Simulation summary

An O atom (bonded to 1 In and 3 Zn; 3.41 Å from the defect) at interstitial H (charge -1; as H on metal; nearest metals Zn at 1.6 Å, Zn at 1.7 Å, Ga at 2.7 Å, In at 2.9 Å and In at 3.3 Å) in a-InGaZnO₄ obtained at a quenching rate of 3 K ps⁻¹ was studied in DFT (r2SCAN) (remark: not checked against measurements; a learned potential made the glass; usually not the lowest form at this charge; without the cell's charged background, about 0.2 eV higher per unit of positive charge; with the core hole its sign may differ), where its ΔEB(O 1s, initial state) with respect to the pristine-film O average equals -0.09 eV and its O 1s binding energy shift without final-state effects, relative to the same atom in the absence of the defect equals 0.20 eV.